Calculated properties

A pair made of hydrogen in an interstitial position and a gallium vacancy in CuAu-type InGaAs₂ (ordered phase of the alloy, minimum-energy defect configuration at each q) was studied in DFT (r2SCAN) (remark: not checked against measurements), where its relaxation volume in charge state 0 equals -5.8 Å3, its dE_f/dε for biaxial strain in the (001) plane, tension positive, q = 0 equals 10 meV/%, its min ∂E_form/∂ε for uniaxial stress along tetragonal [100], tension positive, minimum taken over orientations, charge state q = 0 equals -13 meV/% and its upper limit over orientations of the formation energy vs. tensile strain slope, [100] uniaxial stress in the tetragonal setting, charge 0 equals 23 meV/%.
Within CCSD(T)//ωB97X-D3(BJ), the gas-phase dissociative ionization e⁻ + TeCl(OEt) → TeCl⁺ + OEt + 2 e⁻ (remark: not checked against measurements; a structure keeps a stray imaginary mode) is found to have a 0 K thermochemical threshold energy of 11.17 eV.
CH₃C(CH₂)NC(CH₃)NCCH₂* dissociation to CH₂C(CH₂)NC(CH₃)NCCH₂* + H* on Ni-terminated δ-Ni₂Si(100) (cell axes ordered b < a < c) was studied in optB88-vdW//rev-vdW-DF2 (remark: the same calculation in rev-vdW-DF2 missed its lab check), where its Ea from the adsorbed reactant equals 0.82 eV and its apparent activation barrier, referenced to the gas-phase reactant equals -2.61 eV.
Within ωB97X-D3(BJ), the post-reaction complex of the ligand exchange HfF₄ + TiCl₄ → HfClF₃ + TiCl₃F in the gas phase (spin multiplicity 1) is found to have a relative entropy at 298 K and 1 bar (vs. separated reactants) of -141.6 J/(mol K), an internuclear distance R(F–Ti) of the additional bond between the two reactant fragments of 2.12 Å, a MBO of the extra F–Ti bond between the two reactants of 0.32 and a Hirshfeld charge of the first reactant fragment of -0.01 e.
Ta adatom on free-standing 1H-MoS₂ monolayer with a Mo monovacancy (relaxed adsorption geometry) was studied in r2SCAN+rVV10, where its atoms-in-molecules (AIM) charge on Ta equals 1.88 e, its Hirshfeld-partitioned spin magnetization on Ta equals 0.10 Bohr magnetons, its total spin magnetic moment equals 1 Bohr magnetons, its shortest tantalum–sulfur distance equals 2.42 Å and its shortest tantalum–molybdenum distance equals 3.17 Å.
Within B2GP-PLYP-D3(BJ)//ωB97X-D3(BJ), the gas-phase ion-pair formation e⁻ + Ga(NEt2)2 → Ga(NEt2)⁺ + NEt2⁻ + e⁻ (remark: not checked against measurements) is found to have a 0 K thermochemical threshold energy of 7.67 eV.
Within transition-state theory on r2SCAN+rVV10 with PBEsol's prefactor, the Cu monomer on Ru(0001) with a quarter of the first-layer atoms replaced by Cr (remark: not checked against measurements; the added element's arrangement is assumed) is found to have a hopping rate per path in the easiest direction at 25 °C of 2e+07 s⁻¹, a hopping rate per path in the easiest direction at 100 °C of 2.1e+08 s⁻¹, a hopping rate per path in the easiest direction at 250 °C of 2.8e+09 s⁻¹ and a hopping rate per path in the easiest direction at 400 °C of 1.2e+10 s⁻¹.
Within LAK on r2SCAN geometries, an O atom (neighbours Ga at 1.85 Å (which has 3 O), Ga at 1.86 Å (4 O), Ga at 1.94 Å (4 O); 1.86 Å from the defect) at an O vacancy (charge +1; the missing O was bonded to 3 Ga; nearest metals Ga at 1.6 Å, Ga at 1.9 Å, Ga at 2.4 Å, Zn at 3.5 Å and Zn at 3.7 Å) in amorphous GaZnO_x (Ga/Zn = 1/2) (remark: a learned potential made the glass; this form is never the stable one in HSE06) is found to have a local s spin magnetization inside the PAW sphere of 0.009 electrons and an atomic p spin population (PAW sphere) of 0.068 electrons.
Aluminum incorporated on the germanium sublattice in Ge₄Se₃S in P1̄ (ordered alloy, 2i site coordinated by 1 S and 2 Se, mean distance 2.53 Å) was studied in r2SCAN+rVV10, where its Q_Bader(Al), q = +1 equals 2.19 e, its Q_Bader(Al), q = 0 equals 1.65 e and its Q_Bader(Al), q = -1 equals 1.49 e.
Within DD-PBE0 on HSE06 geometries, fluorine incorporated on the arsenic sublattice in zinc-blende GaAs (charge +1, spin 1/2, about Cs symmetry, nucleus: Ga with 4 As at 2.45 to 2.47 Å, 4.06 Å from the atom with the most spin) (remark: this charge is never the stable one) is found to have a net unpaired spin inside the atomic Voronoi polyhedron of 0.021 electrons.
the gas-phase ion-pair formation e⁻ + Y(MeCp)2 → Y(MeCp)⁺ + MeCp⁻ + e⁻ was studied in r2SCAN-D4//ωB97X-D3(BJ) (remark: not checked against measurements), where its 0 K thermochemical threshold energy equals 7.84 eV.
The reaction O-H* + B2H6 → O-B2H5* + H2 on a-Al₂O₃ slab with 7.2 surface OH per nm² (1.11 nm² slab cell, gas phase at 10 Pa) was studied in transition-state theory on ωB97M-V//r2SCAN+rVV10 (remark: r2SCAN+rVV10 missed its lab check on sticking probabilities; a higher saddle may lie on the way; includes a surface proton's move; one patch of a glass that a learned potential made; other bonds change too; the slab has a lower form), where its activation energy of the reaction from the adsorbed state, from the local Arrhenius slope at 250 °C equals 0.80 eV and its lg(k/s⁻¹) for the reaction starting from the adsorbed state, 250 °C equals 4.0.